Calculated properties

Ni₅Si (P6̄2m, #189), (101̄0) face, 11.0 Å thick / r2SCAN+rVV10 / N(E) within ~0.2 eV of E_F 1.569 states/eV per atom